GaYScN₃ (space group P3m1), fixed ScInGaN₃ cell by PBEsol → mean nearest-neighbour distance 2.199 Å, mean distance between the yttrium site and the 6 closest atoms 2.313 Å